| crystal | space group | system | method | remark | electron effective mass m* [m_0] |
|---|---|---|---|---|---|
| InGaO3 | Cm | - | LDA | - | 0.16 |
| Hf2PtS5Se | - | two-dimensional (2D) nanosheet | GGA-PBE | - | 1.33 |
| Pb2HfTiO6 | P4/mmm | - | PBE+U | doubtful | 0.90 |
| BaGeO2 | - | two-dimensional (2D) nanosheet | rev-vdW-DF2 | - | 1.19 |
| double perovskite Ba2YNbO6 | - | biaxially strained by -2% in the (111) plane | LDA | - | 0.61 |
| Hf2TiS6 | P-3m1 | +1.6% equibiaxial strain in (0001), other strain components zero | PBE+D3(BJ) | doubtful | 1.04 |
| ScAl5N6 | C2/m | - | mBJ | doubtful | 0.62 |
| Sc2InN3 | P-3m1 | - | r²SCAN | - | 0.54 |
| Sr2SnZrO6 | Amm2 | at 2 GPa | GGA-PBE | - | 0.32 |
| Lu2ScAlO6 | R3 | - | GGA-PBEsol | - | 0.63 |
| Al3PAs2 | Imm2 | uniaxial strain ε = -1% along [010] | GGA-PBEsol | doubtful | 0.31 |
| Y3Si6N11 | P4bm | biaxially strained by +1.5% in the (001) plane | r²SCAN | - | 1.51 |
| PbSiCSe | R3m | under 2 GPa pressure | GLLB-SC | - | 0.37 |
| BaMg2P2 | P-3m1 | - | optB88-vdW | doubtful: the cell isn't fully relaxed | 0.40 |
| WSeTe | P-6m2 | biaxially strained by +3% in the (0001) plane | LDA | doubtful: the gap is so narrow that the bands may be inverted | 0.44 |
| InY2AlN4 | P3m1 | +1% equibiaxial strain in (0001), other strain components zero | GGA-PBEsol | - | 0.16 |
| SnSi5Ge6 | Pm | uniaxial strain ε = -1.6% along [100] | LDA | doubtful: the gap is so narrow that the bands may be inverted | 0.26 |
| In2Ga3AlN6 | P3m1 | +1.6% biaxial strain in the (11-20) plane | GGA-PBE | doubtful: the gap is so narrow that the bands may be inverted | 0.08 |
| ScBN2 | P3m1 | - | GGA-PBEsol | doubtful | 0.92 |
| SnGe2N4 | Imma | biaxially strained by -1% in the (001) plane | GGA-PBE | - | 0.17 |
| Ga2Al2AsP3 | Fmm2 | uniaxial strain ε = +2% along [010] | PBEsol+D3(BJ) | - | 0.18 |
| InGa3Al2N6 | Cm | uniaxial strain ε = +1% along [010] | r²SCAN | - | 0.21 |
| CrMoO6 | P21/m | - | r²SCAN | - | 1.77 |
| SrPbAsI | R3m | - | rev-vdW-DF2 | - | 0.37 |
| Mg2GeSiN4 | Pc | - | LDA | - | 0.31 |
| ilmenite-type ZnSnO3 | - | - | GGA-PBE | - | 0.17 |
| SnGe2SiO8 | P2 | - | GGA-PBE | - | 0.23 |
| Hf3TiO8 | Immm | uniaxial strain ε = -3% along [100] | GGA-PBEsol | doubtful | 1.12 |
| CdZn3Se2Te2 | Pm | under 0.5 GPa pressure | LDA | - | 0.07 |
| Sc4O3Se3 | P2/m | - | GGA-PBEsol | doubtful: the gap is so narrow that the bands may be inverted | 0.48 |
| Pb2BiTaO6 | Amm2 | - | GGA-PBEsol | - | 0.53 |
| SrBi2O6 | P-31m | - | GGA-PBE | - | 0.39 |